MnIr2Co(100) surface (space group I-4m2), 7.3 Å thick by DFT-r2SCAN => theoretical band gap Eg 0.00 eV